Simulation summary

[r²SCAN+rVV10] ZnN2O2F4(010) [No. 14]: surface formation energy = 0.32 J/m2